Computed values

Crystal  Space group  System  Functional  Remark  Result
2×1 reconstruction of Si(100) with one NH2 and one H coadsorbed on each dimer and NH2 at the same end of every dimer in a row  -  reaction Si-H* + aniline → Si-NHPh* + H2, 1.18 nm² cell, gas at 10 Pa  transition-state theory on optB88-vdW//r²SCAN+rVV10  r2SCAN+rVV10 missed its lab check on sticking probabilities; with estimated vibrations  common logarithm of the net per-site reaction rate in s⁻¹ at 150 °C, competition from other reactions ignored -15.4; common logarithm of the net per-site reaction rate in s⁻¹ at 250 °C, competition from other reactions ignored -12.7; common logarithm of the net per-site reaction rate in s⁻¹ at 350 °C, competition from other reactions ignored -10.9; common logarithm of the net per-site reaction rate in s⁻¹ at 450 °C, competition from other reactions ignored -9.6
bcc W Σ9 (114)[1-10] symmetrical tilt grain boundary containing B  -  interstitial, 4.69 solute atoms per nm²  PBEsol with spin–orbit coupling + Landauer transport  the same calculation in r2SCAN missed its lab check on pure metals' clean boundaries; the functionals differ widely on the added resistance; may not be converged  solute-induced increase in specific grain boundary resistance -0.020 fΩ m²; Sharvin-corrected specific resistance 1.58 fΩ m²; mean electron reflectivity 56.0 %; Landauer conductance per unit cross-sectional area 0.3546 ×10¹⁵ S/m²
CHCHC(ads) → CHC(ads) + CH(ads) on Ru(10-15)  -  -  RPBE//rev-vdW-DF2  not checked against measurements  reaction energy relative to isolated adsorbed species, without coadsorbate interactions -0.27 eV
an isolated pair of neutral Na and Zr atoms  -  lowest electronic state found, relative to the separate atoms  scalar-relativistic Hartree-Fock  not checked against measurements  pair potential V(r) at r = 0.5 Å 916.8 eV; pair potential V(r) at r = 0.6 Å 516.0 eV; pair potential V(r) at r = 0.7 Å 300.8 eV; pair potential V(r) at r = 0.8 Å 187.0 eV; pair potential V(r) at r = 0.9 Å 123.6 eV; pair potential V(r) at r = 1 Å 85.45 eV
a-Al2O3 slab with 7.2 surface OH per nm²  -  HfCl4 adsorbed on a full inhibitor layer of butylphosphonic acid (bound by BuPO3H2 + OH* → PC4H10O3* + H2O; 5.4 per nm²), 1.11 nm² cell  HSE06-D3(BJ)//r²SCAN+rVV10  not checked against measurements; one patch of a glass that a learned potential made; the reference layer relaxed to a lower form; the slab has a lower form  adsorption energy for molecular (undissociated) adsorption, negative if favorable -0.49 eV
HF* → F* + H* on Al/Rh-terminated RhAl(110)  -  -  optB88-vdW//rev-vdW-DF2  the same calculation in rev-vdW-DF2 missed its lab check  energy barrier for the surface reaction from the adsorbed initial state 0.09 eV; transition-state level on the energy profile, with the gas-phase reactant as zero -0.16 eV
rutile GeO2  P42/mnm  S on O's site, neutral, 1e20 defects/cm³  PBEsol (partly with r²SCAN force constants) + T-matrix and Boltzmann transport  the same calculation in r2SCAN missed its lab check  average defect scattering rate of 1.5 THz phonons from the force-constant difference alone 0.43 ns⁻¹; average defect scattering rate of 2 THz phonons from the force-constant difference alone 1.4 ns⁻¹; average defect scattering rate of 3 THz phonons from the force-constant difference alone 9.8 ns⁻¹; average defect scattering rate of 4 THz phonons from the force-constant difference alone 60 ns⁻¹; average defect scattering rate of 6 THz phonons from the force-constant difference alone 82 ns⁻¹; average defect scattering rate of 8 THz phonons from the force-constant difference alone 76 ns⁻¹
bare TiN(100)  -  surface Ti atom (bonded to 5 N, and to O of the adsorbate; 0.5 Å above the adsorbate-free surface's top heavy atom) beside the adsorbed product of the step RuO4 → RuO3* + O*, coverage 0.86 per nm²  r²SCAN ΔSCF on r²SCAN+rVV10 geometries  its lab check passed, but had no case like this; may be in another magnetic state; the product may have lower forms; may include a change of magnetic state  Ti 2p3/2 chemical shift referenced to the substrate's own Ti 2p3/2 line -0.11 eV; final-state component of the Ti 2p3/2 CLS (referenced to the substrate line) 0.62 eV
β-Si3N4(0001) with 6.0 OH/nm² and 6.0 NH/nm²  -  reaction O-H* + Ru(EtCp)(dmpd) → O-Ru(EtCp)* + Hdmpd (Ru(EtCp)(dmpd) = (2,4-dimethylpentadienyl)(ethylcyclopentadienyl)ruthenium), 1.50 nm² cell, gas at 10 Pa  transition-state theory on rev-vdW-DF2//r²SCAN+rVV10  this method missed its lab check on sticking probabilities; the slab has a lower form  Arrhenius activation energy referenced to the adsorbed state at 250 °C 1.01 eV; common logarithm of the forward reaction rate coefficient (per second, from the adsorbed state) at 250 °C 2.8; lg(k_rev/s⁻¹), T = 250 °C 10.0; log10 of the reactive sticking probability at 250 °C -10.0
bilayer of a-Al2O3 on top of a-In3GaZn2O8  -  model's 3 O atoms bonded to one Al, one In and one Zn in the amorphous In3GaZn2O8 in a stack  PBEsol on HSE06 geometries  atoms' shifts narrowly missed their lab check; one small model of the interface  mean initial-state O 1s binding energy shift relative to the average in the amorphous In3GaZn2O8 interior -0.44 eV; lower end of the range of initial-state O 1s binding energy shifts from the average line inside the amorphous In3GaZn2O8 -0.73 eV; max initial-state ΔEB(O 1s) relative to the average EB inside the amorphous In3GaZn2O8 0.06 eV
gas-phase reaction [Nb(OEt)5]2 → 2 Nb(OEt)5  -  -  a collision-limit estimate on PBE0-D3(BJ)  not checked against measurements  log10 of an upper bound on the high-pressure rate constant in s⁻¹ at 200 °C 7.5; log10 of an upper bound on the high-pressure rate constant in s⁻¹ at 300 °C 10.0; log10 of an upper bound on the high-pressure rate constant in s⁻¹ at 400 °C 11.7
single P-for-Si substitution 1.6 Å under the mixed Ni–Si termination of NiSi(010)  -  axes b < a < c  rev-vdW-DF2  this method missed its lab check on pure metals  E_subst for P replacing Si, with μ(P) = E(PH3, gas) − (3/2)E(H2, gas) and μ(Si) = E(solid Si) per atom -0.31 eV; E_seg (vs. equivalent site 5.0 Å deep, negative when this site is preferred) -0.12 eV